At the r2SCAN meta-GGA level, RbZn4P3 (space group R-3m) shows a net magnetic moment μ of 0.00 Bohr magnetons per atom.
According to r2SCAN meta-GGA, CaZn4 (space group I4/mmm) has a net magnetic moment μ of 0.00 Bohr magnetons per atom.
At the r2SCAN meta-GGA level, Sc3Co2Ge3 (space group Cmcm) shows a net magnetic moment μ of 0.00 Bohr magnetons per atom.
At the r2SCAN meta-GGA level, ZrF4 (zirconium(IV) fluoride) (space group P2_1/c) shows a net magnetic moment μ of 0.00 Bohr magnetons per atom.
According to r2SCANh, Ca7HgSi8Te8O48 (space group P312) has a net magnetic moment μ of 0.00 Bohr magnetons per atom.
At the r2SCAN+rVV10 level, CsGaSe3 (space group P21/c) shows a net magnetic moment μ of 0.00 Bohr magnetons per atom.
According to revTPSS, La2Pt3Si (space group Pmm2) has a net magnetic moment μ of 0.00 Bohr magnetons per atom.
According to r2SCAN meta-GGA, Cd2Sb2O7 (cadmium pyroantimonate) (space group Fd-3m) has a net magnetic moment μ of 0.00 Bohr magnetons per atom.
According to r2SCAN+rVV10, Sr3Cu4Zn4 (space group Immm) has a net magnetic moment μ of 0.00 Bohr magnetons per atom.
At the r2SCAN meta-GGA level, Hf2AuAl3 (space group R-3m) shows a net magnetic moment μ of 0.11 Bohr magnetons per atom.
At the r2SCAN meta-GGA level, Nd2PdO4 (space group I4/mmm) (remark: 4f moments left out) shows a net magnetic moment μ of 0.00 Bohr magnetons per atom.
According to HSE06 hybrid DFT, Nb2O5 (niobia) (space group Cmcm) has a net magnetic moment μ of 0.00 Bohr magnetons per atom.
At the r2SCAN meta-GGA level, BaPtGa (space group P2_13) shows a net magnetic moment μ of 0.00 Bohr magnetons per atom.
According to HSE06+D3, AgAlSnTe4 (space group I-4) has a net magnetic moment μ of 0.00 Bohr magnetons per atom.
At the r2SCAN meta-GGA level, SrAs2S4 (space group P1) shows a net magnetic moment μ of 0.00 Bohr magnetons per atom.
At the r2SCAN+D4 level, La2PI2 (space group P-3m1) shows a net magnetic moment μ of 0.00 Bohr magnetons per atom.
According to r2SCAN meta-GGA, Al2CTe (space group I-42d) has a net magnetic moment μ of 0.00 Bohr magnetons per atom.
At the r2SCAN meta-GGA level, Tc3NiP4 (space group Pm) shows a net magnetic moment μ of 0.00 Bohr magnetons per atom.
According to r2SCANh, Ca8In16O31Se (space group R3m) has a net magnetic moment μ of 0.00 Bohr magnetons per atom.
According to r2SCANh, Ni5ZrO4(BO3)2 (space group Pnma) has a net magnetic moment μ of 0.00 Bohr magnetons per atom.
At the r2SCAN meta-GGA level, Ca2NiIr3 (space group R-3m) (remark: the magnetic order is undecided) shows a net magnetic moment μ of 0.10 Bohr magnetons per atom.
According to r2SCAN meta-GGA, AlAsO3 (aluminium arsenite) (space group R-3) has a net magnetic moment μ of 0.00 Bohr magnetons per atom.
At the r2SCAN meta-GGA level, AgGe3Te4 (space group Pm) shows a net magnetic moment μ of 0.00 Bohr magnetons per atom.
At the r2SCAN meta-GGA level, BaPb(BO3)2 (space group R-3) shows a net magnetic moment μ of 0.00 Bohr magnetons per atom.
At the r2SCAN meta-GGA level, Ra2Ba3Ta4O15 (space group P-3m1) shows a net magnetic moment μ of 0.00 Bohr magnetons per atom.
At the r2SCANh level, La24ScIn7O48 (space group Cm) shows a net magnetic moment μ of 0.00 Bohr magnetons per atom.
According to r2SCAN meta-GGA, Pr2C2Te (space group C2/c) (remark: 4f moments left out) has a net magnetic moment μ of 0.00 Bohr magnetons per atom.
According to r2SCAN+rVV10, Hg7Cd8MoSe8S8 (space group P1) has a net magnetic moment μ of 0.00 Bohr magnetons per atom.
According to HSEsol, ScAsO3 (space group R3m) has a net magnetic moment μ of 0.00 Bohr magnetons per atom.
According to r2SCAN+rVV10, Sr2Mg2Bi3 (space group C2/m) has a net magnetic moment μ of 0.00 Bohr magnetons per atom.
According to r2SCAN+D4, 2H-MoTe2 (space group P63/mmc) has a net magnetic moment μ of 0.00 Bohr magnetons per atom.
According to r2SCAN meta-GGA, Sr2Ca4N3Cl3 (space group P-3m1) has a net magnetic moment μ of 0.00 Bohr magnetons per atom.